First-principles data

Calculations on the (100) surface of ScCoC2 [P4/nmm] (5.0 Å film) with HSE06 hybrid DFT (remark: doubtful: it includes the strain energy of another functional's geometry) yield a γ_surf of 2.5 J m⁻².

Calculations on the (100) surface of NaO2Cl [C2/c] (5.8 Å film) with HSE12 yield a theoretical direct band gap of 5.508 eV.